With DFT (PBEsol), we obtain for monoclinic Al2InN4Sc (space group Cm) an average ε∞ of 7.416 and a directionally averaged long-wavelength refractive index of 2.723.
Calculations on trigonal AgAl2Cu3 (space group P3m1) with DFT (PBEsol) yield a B0 of 127 GPa.
Calculations on Rb4AuHCl2 (space group P2/m) (on the lattice of Cs4AuHCl2) with r²SCAN0 yield a computed direct band gap of 4.040 eV.
Calculations on tetragonal Nb7Ta (space group I4/mmm) with PET-MAD-S 1.6 (machine-learned potential) yield a polycrystalline shear modulus in the Voigt-Reuss-Hill approximation of 13.41 GPa, a Hill Young's modulus EH of 38.62 GPa, a C11 of 124.9 GPa, a C12 of 106.5 GPa, a C13 of 93.53 GPa and a C33 of 139.4 GPa.
With DFT (PBEsol), we obtain for tetragonal CoNiSi2 (space group P4mm) (with the lattice vectors of PtNiSi2) a DOS near EF (about ±0.2 eV) of 0.629 states/eV per atom, a Fermi-surface average of vF of 2.565 10⁵ m/s, a spin polarization ratio near the Fermi energy of -42.32 %, a largest on-site spin moment of 0.231 Bohr magnetons, an intraband plasma frequency ωp (isotropic average) of 3.749 eV and a basal-plane Drude plasma energy ħω_p of 3.560 eV.
With DFT (PBEsol), we obtain for cubic Na2Rh (space group Fm-3m) a DOS near EF (about ±0.2 eV) of 2.079 states/eV per atom, a Fermi-surface average of vF of 1.193 10⁵ m/s, a spin polarization ratio near the Fermi energy of -71.10 %, a C11 of 20.74 GPa, a C12 of 14.22 GPa and a C44 of -3.56 GPa.
With PET-MAD-S 1.6 (machine-learned potential), we obtain for orthorhombic IrRh3Sn2Ti2 (space group C222) a polycrystalline shear modulus in the Voigt-Reuss-Hill approximation of 73.60 GPa, a Hill Young's modulus EH of 194.6 GPa, a highest Γ-point phonon frequency of the simulation cell of 286.9 cm-1, an alloy formation enthalpy from the I4/mmm parent compounds TiRh2Sn and TiIr2Sn of 0.117 meV atom⁻¹, a Hill-averaged Poisson ratio of 0.322 and a speed of sound (longitudinal, polycrystalline) of 5.030 km/s.
With PET-OMAD-S (machine-learned potential), we obtain for tetragonal RuTi2Zn (space group P4/mmm) (+2% uniaxial strain parallel to [001]) a lowest zone-center optical phonon frequency (negative if imaginary) of 134.2 cm-1.
With OFR2, we obtain for ZrPd3Au2 (space group Cmmm) (+2% biaxial strain in the (001) plane) a volume of 16.5 Å³/atom.
With MACE-MPA-0+D3(BJ) (machine-learned potential), we obtain for Ba2Sr2O3 (space group Cmm2) a heat of formation of -2.26 eV/atom.
Calculations on orthorhombic Sb2Sc3Se (space group Immm) (-2.4% uniaxial strain parallel to [100]) with DFT (r2SCAN) yield a lowest zone-center optical phonon frequency (negative if imaginary) of 70.23 cm-1.
With r²SCAN+SOC, we obtain for tetragonal CGeSi2 (space group P-4m2) (-1.5% strain along the [100] axis, no transverse cell relaxation) a DOS near EF (about ±0.2 eV) of 0.054 states/eV per atom.
With hybrid DFT (HSE06), we obtain for orthorhombic CaMgSSe (space group Amm2) (-3.6% uniaxial strain parallel to [010]) a volume of 23.5 Å³/atom.
With hybrid DFT (HSE06), we obtain for Ag2ZnSnTe4 (space group I-42m) an average electron effective mass of 0.07 m_0.
Calculations on Er2BiN2 (space group I4/mmm) with PBEsol+SOC yield a computed bandgap energy of 0.00 eV.
With DFT (r2SCAN), we obtain for C49 HfSi2 (space group Cmcm) (+0.5% biaxial strain in the (010) plane) a DOS near EF (about ±0.2 eV) of 0.231 states/eV per atom, an elastic strain energy of 0.746 meV atom⁻¹ and an average in-plane stress (tensile positive) of 1.485 GPa.
Calculations on SnHg2MgTe4 (space group I-4) with DFT (r2SCAN) yield a volume of 37.7 Å³/atom.
With HISS, we obtain for orthorhombic Nb5Pt2Ta3 (space group Amm2) (+3.6% [010]/[100] shear strain) a computed bandgap energy of 0.00 eV.
With DFT (PBEsol), we obtain for trigonal CdSSe3Zn3 (space group P3m1) a computed bandgap energy of 0.79 eV.
With mBEEF, we obtain for tetragonal CoMn2Zn (space group P4mm) ((100)-plane biaxial strain: +1.5%, cell clamped out of plane) a net magnetization of 2.32 μB/atom.
With PET-OMat-S+D3(BJ) (machine-learned potential), we obtain for BiSbTe2I2 (space group Pm) a highest Γ-point phonon frequency of the simulation cell of 169.9 cm-1 and an alloy formation enthalpy from the P3m1 parent compounds BiTeI and SbTeI of -0.538 meV atom⁻¹.
With DFT (r2SCAN), we obtain for KAlSbH (space group R3m) (+2% biaxial strain in the (0001) plane) a volume of 27.0 Å³/atom.
With PET-OMat-S (machine-learned potential), we obtain for orthorhombic PdPt5Si3 (space group Amm2) a heat of formation of -0.64 eV/atom.
With DFT (PBEsol), we obtain for AgAl (space group I41/amd) a volumetric mass density of 6.900 g/cc, a mean nearest-neighbour (NN) spacing of 2.817 Å, a unit-cell edge length a of 3.984 Å, a unit-cell edge length c of 8.176 Å and a ⟨d⟩ from the Al site to its 12 NNs of 2.842 Å.
Calculations on tetragonal CdP4Sn2Sr (space group I-4) with DFT (PBEsol) yield a C33 of 41.76 GPa, a C44 of 18.62 GPa, a Hill-averaged Poisson ratio of 0.404, a speed of sound (longitudinal, polycrystalline) of 3.743 km/s, a polycrystalline shear wave velocity of 1.501 km/s and a θD from the mean sound velocity of 167.5 K.
Calculations on ZrIBr2 (space group Ama2) with r²SCAN+D3(BJ) yield a volume of 33.8 Å³/atom.
Calculations on Hf3Ru6In2Ga (space group Immm) with hybrid DFT (HSE06) yield a heat of formation of -0.65 eV/atom.
Calculations on monoclinic Al2CuPdTi2 (space group C2/m) with HISS (remark: doubtful) yield a volume of 15.2 Å³/atom.
Calculations on BeZnSnSiP4 (space group I-4) with HISS yield a computed bandgap energy of 1.88 eV.
Calculations on hexagonal CdCuLa2Si2 (space group P-6m2) with DFT (r2SCAN) yield a DOS near EF (about ±0.2 eV) of 0.731 states/eV per atom, an intraband plasma frequency ωp (isotropic average) of 2.481 eV, a basal-plane Drude plasma energy ħω_p of 2.834 eV, a direction-averaged resistivity scaling figure of merit (ρ0λ) of 22.79 10⁻¹⁶ Ω m², an ab-plane ρ × λ of 18.60 10⁻¹⁶ Ω m² and a ρ0 × λ (∥ c) of 41.54 10⁻¹⁶ Ω m².
Calculations on CaRhSiN (space group P4/nmm) with DFT (PBEsol) yield a DOS near EF (about ±0.2 eV) of 0.157 states/eV per atom, a polycrystalline shear modulus in the Voigt-Reuss-Hill approximation of 60.50 GPa, a Hill Young's modulus EH of 156.5 GPa, a C11 of 164.9 GPa, a C12 of 94.93 GPa and a C13 of 97.22 GPa.
With DFT (r2SCAN), we obtain for rhombohedral Ag2Br6Ru (space group R-3) (remark: doubtful: it includes the strain energy of another functional's geometry) a heat of formation of -0.54 eV/atom.